DFT results

Compound & Space group & Case & Theory & Remark & Result \\
\hline
α-Al2O3 & R-3c & Ru on Al's site, charge +1, spin 1, about C1 symmetry & r2SCAN on HSE06 geometries & - & net spin on all the Al atoms 0.03 electrons; net spin on all the O atoms 0.47 electrons; net spin on all the Ru atoms 1.50 electrons \\
wurtzite AlN & P6_3mc, no. 186 & S_N defect, q = 0, S = 1/2, approximate Cs symmetry & PBEsol on HSE06 geometries & - & net spin on all the Al atoms 0.61 electrons; net spin on all the N atoms 0.39 electrons; net spin on all the S atoms 0.00 electrons \\
monoclinic ZrO2 & P21/c & Al on Zr's site next to interstitial H, charge -1, spin 1/2, about C1 symmetry & r2SCAN on HSE06 geometries & this charge is never the stable one & net spin on all the Al atoms 0.00 electrons; net spin on all the H atoms 0.01 electrons; net spin on all the O atoms 0.29 electrons; net spin on all the Zr atoms 0.70 electrons \\